orthorhombic SiS2(110) covered by orthorhombic GdScO3(100), fit 2 / r2SCAN+rVV10 / ideal work of separation (W_sep) 0.294 J m-2 / shortest nearest-neighbour distance across the interface 2.88 Å / interface dipole Δ 0.628 eV
tetragonal CuInS2(110) covered by tetragonal AgInTe2(001) / r2SCAN+rVV10 / ideal work of separation (W_sep) 0.350 J m-2 / shortest nearest-neighbour distance across the interface 2.53 Å / interface dipole Δ 0.118 eV